{"compound": "unmodified RuAl (110) surface", "system": "ordered monolayer of the phosphonic acid C12H24F3O3P (R-PO(OH)2 → RPO3H* + ½ H2, R = 12,12,12-trifluorododecyl), 3.19 molecules per nm², 2 per cell", "method": "rev-vdW-DF2", "remark": "not checked against measurements; r2SCAN+rVV10's magnetism here may be an artefact", "reaction energy per molecule (from the uncoated surface and the gas, negative if favourable) [eV]": -2.94, "reaction energy per area (from the uncoated surface and the gas, negative if favourable) [eV/nm²]": -9.4, "work function of the uncoated surface [eV]": 4.97}